First-principles data

Be2YN2Cl in P-6m2, with the lattice vectors of Be2ScN2Cl; PBEsol; electron band mass: 0.95 m0
delafossite ScCuO2 in R-3m, at 6 GPa; LDA; electron band mass: 0.61 m0
MgZn5O6 in C222, -3% [001] uniaxial strain; PBEsol; electron band mass: 0.18 m0
KSrCO3F in P-6m2, with the lattice vectors of KCaCO3F; PBE; electron band mass: 0.61 m0
ordered Zr0.25Ti0.75O2 in C222, -2.4% (100) biaxial strain; PBEsol; electron band mass: 0.61 m0
MgCd2Zn3O6 in Cm, +3.6% (100) biaxial strain; mBJ; electron band mass: 0.34 m0
Ca2AuN in Fm-3m, under 10 GPa; LAK; electron band mass: 0.17 m0
InBPSb in R3m, under 3 GPa; PBE; electron band mass: 0.31 m0
Sr2HfPbO6 in I4/m; r²SCAN; electron band mass: 0.40 m0
GeSi2O6 in C222, under 3 GPa; PBEsol; electron band mass: 0.54 m0
ordered Mg0.5Zn0.5O in Cm, +3% biaxial strain parallel to (001), zero out-of-plane strain; PBE+D3(BJ); electron band mass: 0.24 m0
Pb2SnTiO6 in Fm-3m; r²SCAN; electron band mass: 0.31 m0
ZrSiC2 in R3m; PBE; electron band mass: 0.49 m0
NaLaMoO5 in P4/nmm; AM05; electron band mass: 6.65 m0
Mg3Zn2O5 in I4/mmm; LDA; electron band mass: 0.27 m0
LiMnAsO4 in I-4, under uniaxial strain of +1.6% in the [001] direction, other dimensions fixed; PBE; electron band mass: 0.46 m0